## dissociation of adsorbed CH₂NH into CHNH* and H* on Al-terminated Al₃Ti(110)
rev-vdW-DF2 results
C-H separation at the saddle point for the dissociating bond: 1.59 angstrom
rigid-slab imaginary frequency at the first-order saddle point, given as a positive number: 751 cm^-1
net Bader charge of the adsorbate at the transition state: -1.95 e
E_ZPE(TS) − E_ZPE(IS): -0.16 eV

## elementary step CH₂CHC(O)CHC* + * → CHCHC(O)CHC* + H* on Ru(0001)
rev-vdW-DF2 results
C-H separation at the saddle point for the dissociating bond: 1.59 angstrom
rigid-slab imaginary frequency at the first-order saddle point, given as a positive number: 833 cm^-1
net Bader charge of the adsorbate at the transition state: -1.27 e
E_ZPE(TS) − E_ZPE(IS): -0.16 eV

## the reaction CH4* → CH3* + H* on Mo(321) precovered with 5.4 C per nm², 1.11 nm² cell
rev-vdW-DF2 results
remark: the layer has a lower arrangement that the search missed; the surface itself rearranges; counts from the reactant's rearranged layer
C-H separation at the saddle point for the dissociating bond: 1.50 angstrom
rigid-slab imaginary frequency at the first-order saddle point, given as a positive number: 1029 cm^-1
net Bader charge of the adsorbate at the transition state: -0.32 e
E_ZPE(TS) − E_ZPE(IS): -0.15 eV

## elementary step CH₃CC* → CH₂CC* + H* on the N-terminated (101̄1) surface of ε-phase TaN
rev-vdW-DF2 results
C-H separation at the saddle point for the dissociating bond: 1.56 angstrom
rigid-slab imaginary frequency at the first-order saddle point, given as a positive number: 1007 cm^-1
net Bader charge of the adsorbate at the transition state: -1.57 e
E_ZPE(TS) − E_ZPE(IS): -0.14 eV

## reaction Rh(acac)(CO)2* → Rh(CH3C(O)CHC(CH2)O)(CO)2* + H* on Rh(111) precovered with 3.8 NH per nm², 1.57 nm² cell, acac: acetylacetonate
rev-vdW-DF2 results
C-H separation at the saddle point for the dissociating bond: 1.39 angstrom
rigid-slab imaginary frequency at the first-order saddle point, given as a positive number: 632 cm^-1
net Bader charge of the adsorbate at the transition state: -0.56 e
E_ZPE(TS) − E_ZPE(IS): -0.16 eV

## reaction CH₂NC(CH₃)NC* + O* → CHNC(CH₃)NC* + OH* on the Ir(111) surface
rev-vdW-DF2 results
C-H separation at the saddle point for the dissociating bond: 1.33 angstrom
forming H-O bond distance at the TS: 1.28 angstrom
rigid-slab imaginary frequency at the first-order saddle point, given as a positive number: 1417 cm^-1
net Bader charge of the adsorbate at the transition state: -1.09 e
E_ZPE(TS) − E_ZPE(IS): -0.15 eV

## reaction tmm* → CH2C(CH)CH2* + H* on Si-terminated tetragonal WSi2(112), tmm: trimethylenemethane
rev-vdW-DF2 results
C-H separation at the saddle point for the dissociating bond: 1.60 angstrom
rigid-slab imaginary frequency at the first-order saddle point, given as a positive number: 772 cm^-1
net Bader charge of the adsorbate at the transition state: -1.60 e
E_ZPE(TS) − E_ZPE(IS): -0.16 eV

## the reaction Ti(N(CH3)2)* → Ti(CH3NCH2)* + H* on Si-terminated TiSi(210) (axes b < c < a)
rev-vdW-DF2 results
remark: the barrier may be too low, as DFT didn't follow the whole path
C-H separation at the saddle point for the dissociating bond: 1.53 angstrom
rigid-slab imaginary frequency at the first-order saddle point, given as a positive number: 1053 cm^-1
net Bader charge of the adsorbate at the transition state: 0.26 e
E_ZPE(TS) − E_ZPE(IS): -0.15 eV

## surface reaction CH₃CNCH₃_ads → CH₃CNCH₂_ads + H_ads on NiSi(111), Ni/Si termination
rev-vdW-DF2 results
remark: the surface itself rearranges
C-H separation at the saddle point for the dissociating bond: 1.75 angstrom
rigid-slab imaginary frequency at the first-order saddle point, given as a positive number: 489 cm^-1
net Bader charge of the adsorbate at the transition state: -1.62 e
E_ZPE(TS) − E_ZPE(IS): -0.18 eV

## elementary step CHCHCHCHCCHC* + * → CCHCHCHCCHC* + H* on Ni(111)
rev-vdW-DF2 results
C-H separation at the saddle point for the dissociating bond: 1.70 angstrom
rigid-slab imaginary frequency at the first-order saddle point, given as a positive number: 788 cm^-1
net Bader charge of the adsorbate at the transition state: -1.17 e
E_ZPE(TS) − E_ZPE(IS): -0.11 eV

## the reaction C2H5* → CH3CH* + H* on Si-terminated CoSi2(111)
rev-vdW-DF2 results
C-H separation at the saddle point for the dissociating bond: 1.73 angstrom
rigid-slab imaginary frequency at the first-order saddle point, given as a positive number: 626 cm^-1
net Bader charge of the adsorbate at the transition state: -0.88 e
E_ZPE(TS) − E_ZPE(IS): -0.14 eV

## conversion of surface-bound cyclo[C(O)CHCHCHCHCHCHCH] to cyclo[C(O)CCHCHCHCHCHCH] by O adatoms, with OH* as co-product, on Cu(111)
rev-vdW-DF2 results
C-H separation at the saddle point for the dissociating bond: 1.44 angstrom
forming H-O bond distance at the TS: 1.26 angstrom
rigid-slab imaginary frequency at the first-order saddle point, given as a positive number: 1511 cm^-1
net Bader charge of the adsorbate at the transition state: -1.61 e
E_ZPE(TS) − E_ZPE(IS): -0.16 eV

## loss of one H atom from adsorbed C₂H₆ to the surface, forming C₂H₅* and H*, on Si-terminated MoSi₂(112) in the tetragonal phase
rev-vdW-DF2 results
C-H separation at the saddle point for the dissociating bond: 1.45 angstrom
rigid-slab imaginary frequency at the first-order saddle point, given as a positive number: 1255 cm^-1
net Bader charge of the adsorbate at the transition state: -0.35 e
E_ZPE(TS) − E_ZPE(IS): -0.16 eV

## surface reaction cyclo[C(CHCH₃)CHCHCHCH](ads) → cyclo[C(CHCH₂)CHCHCHCH](ads) + H(ads) on CoAl(110) with mixed Al/Co termination
rev-vdW-DF2 results
C-H separation at the saddle point for the dissociating bond: 1.43 angstrom
rigid-slab imaginary frequency at the first-order saddle point, given as a positive number: 810 cm^-1
net Bader charge of the adsorbate at the transition state: -1.13 e
E_ZPE(TS) − E_ZPE(IS): -0.15 eV